Computed values

At the GGA-PBEsol level, the band of the Si-H stretch of SiH2 bonded to two Si (the higher in wavenumber of 2 such; one mode per cell) at the reacting site before the step H* + H* → H2(g) (with one atom from each of two neighbouring top atoms that aren't dimerised (SiH-H and GeH-H); each site atom also has an outer H) on H/Si(001)-(2×1) (2.4 nm² cell) (remark: not checked against measurements; rough, from few k-points) shows an integrated IR absorption intensity per cell, summed over both in-plane polarisations of 71 km/mol.
At the rev-vdW-DF2 level, the band of the twist of CH2 bonded to C and Si (mixed with the rock of CH3 bonded to C; the lower in wavenumber of 2 such; one mode per cell) at the reacting site after the step O-H* + Si(nPr)(OMe)3 → O-Si(nPr)(OMe)2* + MeOH on amorphous SiO2 with 4.1 OH per nm² (1.5 nm² cell) (remark: not checked against measurements; one small patch, and a learned potential made the glass; the product may have lower forms) shows an IR band intensity per simulation cell (electric field along the surface normal) of 1.3 km/mol.
According to r²SCAN+rVV10, the band of the antisymmetric N-H stretch of weakly hydrogen-bonded NH2 bonded to Si (4 modes per cell) at the reacting site before the step N-H* + Hf(MeCp)2Me(OMe) → N-Hf(MeCp)2(OMe)* + CH4 on β-Si3N4(0001) with NH2 and NH coverages of 6.0 and 6.0 nm⁻² (1.5 nm² cell) (remark: not checked against measurements) has an IR band intensity per simulation cell (electric field along the surface normal) of 15 km/mol.
According to GGA-PBEsol, the band of the symmetric C-H stretch of CH3 bonded to Si (3 modes per cell) at the reacting site after the step O-H* + SiMe3Cl → O-SiMe3* + HCl on hydroxylated (0001) surface of α-Al2O3 at a bridging OH coverage of 15.3 nm⁻² (1.4 nm² cell) (remark: not checked against measurements; the product may have lower forms) has an IR band intensity per simulation cell (electric field along the surface normal) of 8.2 km/mol.
At the r²SCAN+rVV10 level, the band of the scissor of NH2 bonded to two Hf (4 modes per cell) on aminated monoclinic HfO2(001), with 3.8 bridging NH2 and 3.8 bridging OH per nm² (1.1 nm² cell) (remark: not checked against measurements) shows an IR band intensity per simulation cell (electric field along the surface normal) of 91 km/mol.
At the r²SCAN+rVV10 level, the band of the Ge-H stretch of GeH bonded to three Ge (one mode per cell) at the reacting site after the step O-H* + MoO2Cl2 → O-MoO2Cl* + HCl on OH/H-terminated Ge(100)-(2×1) (one of each per dimer, all OH on the same side of the dimer row) (1.3 nm² cell) (remark: not checked against measurements; this method's intensities are noisy on Si and Ge, and weak ones by twofold or more; the product may have lower forms) shows an IR band intensity per simulation cell (electric field along the surface normal) of 4.5 km/mol.